Cd2Si2As3P (C2, monoclinic) / r²SCAN / theoretical minimum direct band gap 1.37 eV
Sr3Zr2O7 (Cmcm, orthorhombic) / HSE06 / theoretical minimum direct band gap 5.16 eV